{"compound": "MgCr₃N₄", "space_group": "P2₁/m, #11", "method": "r2SCAN", "shear modulus G [GPa]": 182, "modulus of elasticity [GPa]": 438}
{"compound": "TiPdGe", "space_group": "F-43m, #216", "method": "r2SCAN", "shear modulus G [GPa]": 55, "modulus of elasticity [GPa]": 147}
{"compound": "GeSi4H2Br", "space_group": "C2/m", "method": "r2SCAN+rVV10", "shear modulus G [GPa]": 15.7, "modulus of elasticity [GPa]": 38.9}
{"compound": "stannite Ag2CdGeSe4", "space_group": "I-42m", "method": "r2SCAN", "shear modulus G [GPa]": 14, "modulus of elasticity [GPa]": 39}
{"compound": "LaWO₄Cl", "space_group": "P2₁/c, #14", "method": "r2SCAN", "shear modulus G [GPa]": 16, "modulus of elasticity [GPa]": 39}
{"compound": "MgScHfN₃", "space_group": "C2/m, #12", "method": "r2SCAN", "shear modulus G [GPa]": 155, "modulus of elasticity [GPa]": 372}
{"compound": "PbO2", "space_group": "Pbcn", "method": "r2SCAN", "shear modulus G [GPa]": 48, "modulus of elasticity [GPa]": 129}
{"compound": "trirutile-type Bi₂MgO₆", "method": "r2SCAN", "shear modulus G [GPa]": 70, "modulus of elasticity [GPa]": 181}
{"compound": "La₈Pb₅Sb", "space_group": "I-4, #82", "method": "r2SCAN+rVV10", "shear modulus G [GPa]": 27, "modulus of elasticity [GPa]": 69}
{"compound": "KPb₅AlO₁₂", "space_group": "C2/m, #12", "method": "r2SCAN", "shear modulus G [GPa]": 32, "modulus of elasticity [GPa]": 83}
{"compound": "RuPt2", "space_group": "P63/mmc", "method": "r2SCAN+rVV10", "shear modulus G [GPa]": 106, "modulus of elasticity [GPa]": 285}
{"compound": "Ti₂FePd", "space_group": "Fm-3m, #225", "method": "r2SCAN", "shear modulus G [GPa]": 49, "modulus of elasticity [GPa]": 132}
{"compound": "KTa₆Si₆N₁₅", "space_group": "P-62m, #189", "method": "r2SCAN", "shear modulus G [GPa]": 64, "modulus of elasticity [GPa]": 164}
{"compound": "NbIrSn", "space_group": "F-43m", "method": "r2SCAN", "shear modulus G [GPa]": 78, "modulus of elasticity [GPa]": 206}
{"compound": "RbBr", "space_group": "Cmcm, #63", "experimental value": "RbBr (Fm-3m): Young's modulus 17 GPa (polycrystal, 298 K); RbBr (rock salt, Fm-3m): shear modulus 6.46 GPa (single crystal, 295 K, Hill average of single-crystal constants, ultrasonic pulse)", "method": "r2SCAN+rVV10", "shear modulus G [GPa]": 7, "modulus of elasticity [GPa]": 18}
{"compound": "CaSb₂O₄", "space_group": "P4₂/mbc, #135", "method": "r2SCAN", "shear modulus G [GPa]": 15, "modulus of elasticity [GPa]": 39}